Calculated properties

- aqueous Si-O scission with H$_{3}$PO$_{4}$ as the etching species (SiF$_{3}$-OSi(OH)$_{3}$ cluster for SiO$_{2}$), 6 added explicit waters, c(etchant) = 1 mol/L, along the associative path: ωB97M-V/SMD//B3LYP-D4 (remark: this method missed its lab check; the change with temperature is unreliable; a lower path may exist) Gibbs free energy of activation ΔG‡ at 80 °C for the greatest climb from the reactants or any previously reached minimum 51.3 kJ mol⁻¹, log₁₀(k$_{TST}$/s⁻¹) per bond (80 °C, [etchant] = 1 M) 5.3, Gibbs free energy of activation ΔG‡ at 160 °C for the greatest climb from the reactants or any previously reached minimum 70.3 kJ mol⁻¹, log₁₀(k$_{TST}$/s⁻¹) per bond (160 °C, [etchant] = 1 M) 4.5
- BN (space group F-43m), Fe on B's site, charge -1, spin 2, about D2d symmetry, nucleus: B with 4 N at 1.51 to 1.59 Å, 2.59 Å from the atom with the most spin, mean of 4 alike: DFT-HSE06 ¹¹B quadrupolar coupling constant C$_{Q}$ -0.56 MHz, η 0.50, ∫(ρ↑ − ρ↓) dV over the atom's Voronoi cell 0.015 electrons, s contribution to the site's PAW-sphere spin magnetisation 0.002 electrons, l = 1 component of the spin population in the atom's PAW sphere 0.003 electrons
- β-Si3N4(0001) with 6.0 NH2 and 6.0 NH per nm², band of the C-O stretch of CO bonded to Ru (the lower in wavenumber of 2 such; one mode per cell) at the reacting site after the step Ru(dmbd)(CO)3 → Ru(dmbd)(CO)2* + CO (dmbd = 2,3-dimethylbutadiene), 1.5 nm² cell: rev-vdW-DF2 (remark: not checked against measurements; the product may have lower forms) out-of-plane IR intensity per cell 0.0 km/mol
- polar orthorhombic (Pca21) ZrO2 with Al on 12.5% of the cation sites and compensating vacancies on 3.12% of the O sites, (001) film at -2% biaxial strain, one quasi-random Zr28Al4O62 cell: r2SCAN+rVV10 (remark: the polar phase is strongly distorted) cell volume divided by the number of cation sites 32.41 Å³, d$_{polar}$, anion average, referenced to fluorite sites 0.172 angstrom, average in-plane stress (positive = tensile, negative = compressive) -8.5 GPa